DFT results

splitting of chemisorbed Ta(CH₃)₃Cl₂ into adsorbed Ta(CH₃)₃Cl and a chlorine adatom on Al-terminated Al₃Ta(110) was studied in rev-vdW-DF2, where its Ta-Cl distance in the transition state (breaking bond) equals 3.30 Å, its magnitude of the transition state's imaginary frequency (rigid slab) equals 56 cm-1, its net Bader charge on the adsorbate in the transition state equals -0.84 e and its zero-point correction to the forward barrier equals -0.03 eV.